According to r2SCAN+U, CrTaO4 (space group Cmmm) has a ΔH$_f$ of -2.9 eV per atom.